Computed values

Crystal & Case & Theory & Dopant donor level below the conduction-band bottom, by HSE06 [eV] & Defect's deepest level by HSE06, from the nearer band edge [eV] \\
\hline
CaO & point defect La$_{Ca}$ & the study of a defect in HSE06 (on r²SCAN+rVV10's structures) & 0.11 & 0.11 \\